| compound | symmetry | functional | result |
|---|---|---|---|
| cubic Au1 Ca1 P1 Sr1 | F-43m | DFT (r2SCAN) | electron DOS effective mass 1.3 mₑ; N_C (300 K) 3.6e+19 cm⁻³; energy difference between the first and second conduction bands 1.16 eV; valence-band hole effective mass 0.20 mₑ; hole DOS mass m_dh 0.77 mₑ; N_v at 300 K 1.7e+19 cm⁻³ |
| hexagonal Hf1 Nb1 Ni6 | P-6m2 | DFT (r2SCAN) | magnitude of the Nb quadrupole coupling constant 46.4 MHz; highest-frequency Nb NQR line 7.74 MHz |
| VFeRhIr | I-4m2 | DFT (r2SCAN) | compression modulus 242 GPa |
| orthorhombic Cs2 H1 Li1 Se1 | Amm2 | r2SCAN+rVV10 | Li–H nearest-neighbor distance 1.82 angstrom; Li–Se nearest-neighbor distance 2.50 angstrom; Cs–H nearest-neighbor distance 2.94 angstrom |
| monoclinic C7H2NBr2Cl | P2_1/m | r2SCAN + spin-orbit coupling | r2SCAN band gap with spin-orbit coupling 3.26 eV |
| tetragonal Ge4 Mn2 O12 Zr1 | P4/nbm | r2SCAN+U | avg. Bader vol. (Mn) 10.6 Å^3; avg. Bader vol. (Zr) 9.8 Å^3; avg. Bader vol. (Ge) 7.4 Å^3; avg. Bader vol. (O) 13.9 Å^3 |
| orthorhombic In9 Ni4 Tb11 | Cmmm | DFT (r2SCAN) | density of states at the Fermi level 0.50 per eV per atom |
| hexagonal Cd3 Th1 | P6_3/mmc | DFT (r2SCAN) | wavelength of the dip in reflectivity 400 nm; reflectivity at the dip wavelength 39 % |